Calculated properties

Q: What does r2SCAN give for Ti<sub>4</sub>AgAu<sub>5</sub> in Cmmm, No. 65 (remark: doubtful: the cells may be in different spin or electronic states, so their differences needn't come from the stated change)?
A: The atomic volume is 17 Å³ per atom.

Task: estimate the MVS result for a neutral magnesium antisite on the germanium site (Mg<sub>Ge</sub>) in Sr<sub>2</sub>Mg<sub>2</sub>SiGe in P4mm, No. 99 (24 atoms/cell).
Answer: mean density of states in a window of roughly ±0.4 eV centred on E<sub>F</sub> 0.214 states/eV per atom